Calculated properties

NaZn2GaS4 in I-42m
functional: r2SCAN
Ga–S nearest-neighbor distance: 2.28 Å
Zn–S nearest-neighbor distance: 2.37 Å
Na–S nearest-neighbor distance: 2.63 Å

La4SiTe2S in P2/m
functional: r2SCAN+rVV10
unscreened free-electron (Drude) plasma energy: 3.16 eV
lowest unscreened intraband plasma energy over electric-field directions: 2.54 eV
energy of the lowest plasmon mode: 13.44 eV
solar absorptance α_s (opaque): 64 %
visible transmittance T_vis at a film thickness of 10 nm: 56 %
bandwidth of hyperbolic dispersion: 0.00 eV

KCN5O3 in P2/c
functional: r2SCAN
average atomic basin volume of potassium from Bader analysis: 20.7 Å³
average atomic basin volume of carbon from Bader analysis: 5.3 Å³
average atomic basin volume of nitrogen from Bader analysis: 11.4 Å³
average atomic basin volume of oxygen from Bader analysis: 16.0 Å³

Ga4ZrY in I-4m2
functional: r2SCAN
real dielectric function ε_1(633 nm): 8.5
imaginary dielectric function ε_2(633 nm): 19

Y4Mg5Co2 in P2/m
functional: r2SCAN
principal EFG component V_zz at the Co site: 3.44 ×10²¹ V/m²
Co-site field-gradient asymmetry parameter: 0.34
modulus of the cobalt nuclear quadrupole coupling e²Qq/h: 34.9 MHz
highest Co NQR frequency: 7.39 MHz

CdHgMg2Se4 in I-42m
functional: r2SCAN+rVV10 shifted to the HSE06 gap
refractive index for 589 nm light polarised normal to the c axis: 2.72
refractive index n in the crystallographic c direction at λ = 589 nm: 2.68

CuUPO in P4/nmm
functional: r2SCAN
absolute value of the spin moment μ_S at the U site (SOC included): 1.61 μB

Pu3MnRb4S8 in R-3m
functional: r2SCAN+rVV10
Mn–S nearest-neighbor distance: 2.70 Å
Pu–S nearest-neighbor distance: 2.77 Å
Rb–S nearest-neighbor distance: 3.27 Å